Calculated properties

crystal, symmetry, system, functional, remark, "ν_res, lowest resonant scattering frequency of phonons, sharp or broad, from phase shifts [THz]"
c-indium sesquioxide, -, "nickel interstitial defect, net charge +4 e", HSE06 (partly with r2SCAN force constants) + T-matrix, not checked against measurements; the defect's scattering is probably a little low; a charged defect's resonance can depend on the cell's size, 2.2
beta-gallia, C2/m, "lithium interstitial defect, net charge +1 e", r2SCAN + T-matrix, not checked against measurements; the defect's scattering is probably a little low; a charged defect's resonance can depend on the cell's size, 2.7
4H-carborundum, P63mc, "iron substitutional on silicon, 4H, Si(h) site, charge state -1, 5 unpaired electrons", PBEsol (partly with r2SCAN force constants) + T-matrix, not checked against measurements; the defect's scattering is probably a little low; a charged defect's resonance can depend on the cell's size; leaves out scattering by the defect's spin or reorientation, 6.3
c-boron nitride, -, "hydrogen interstitial defect, electrically neutral, paramagnetic with 1 unpaired e⁻", HSE06 (partly with r2SCAN force constants) + T-matrix, "not checked against measurements; leaves out scattering by the defect's spin or reorientation; from a small supercell, whose images affect the defect strongly", 11
cubic gallium monoarsenide, -, "iron interstitial defect, +1 charge state with 3 unpaired e⁻", r2SCAN + T-matrix, not checked against measurements; the defect's scattering is probably a little low; a charged defect's resonance can depend on the cell's size; leaves out scattering by the defect's spin or reorientation, 1.5
zinc-blende Ge0.5Si0.5, -, "zinc substitutional on silicon, ordered structure, -2 charge state", HSE06 (partly with r2SCAN force constants) + T-matrix, "not checked against measurements; the real, disordered material conducts heat much less well", 2.4
rhombohedral IGZO, R3m, "O vacancy, ordered model, O site coordinated by 3 Ga and 1 Zn, charge state +2", HSE06 (partly with r2SCAN force constants) + T-matrix, "not checked against measurements; the defect's scattering is probably a little low; a charged defect's resonance can depend on the cell's size; the change in the bonds probably reaches beyond the atoms calculated; the real, disordered material conducts heat much less well; a lower structure may have been missed; this charge state may not be the stable one", 3.1
diamond cubic elemental silicon, -, "substitutional titanium dopant, electrically neutral", PBEsol (partly with r2SCAN force constants) + T-matrix, "not checked against measurements; from a small supercell, whose images affect the defect strongly", 2.2
cubic diamond (carbon), -, "substitutional palladium dopant, -1 charge state with 3 unpaired e⁻", HSE06 (partly with r2SCAN force constants) + T-matrix, "not checked against measurements; leaves out scattering by the defect's spin or reorientation; from a small supercell, whose images affect the defect strongly", 5.6
rutile tin(IV) oxide, -, "magnesium substitutional on tin, net charge: -1, unpaired electrons: 1", r2SCAN + T-matrix, not checked against measurements; the defect's scattering is probably a little low; a charged defect's resonance can depend on the cell's size; leaves out scattering by the defect's spin or reorientation; the change in the bonds probably reaches beyond the atoms calculated; sensitive to a small gap between the defect's levels, 2.9
wurtzite AlN, P63mc, "Sb on Al's site, charge -2", r2SCAN + T-matrix, not checked against measurements; the defect's scattering is probably a little low; a charged defect's resonance can depend on the cell's size, 2.4
alpha-aluminium oxide, -, "tin substitutional on aluminum, net charge +1 e", HSE06 (partly with r2SCAN force constants) + T-matrix, not checked against measurements; the defect's scattering is probably a little low; a charged defect's resonance can depend on the cell's size, 4.9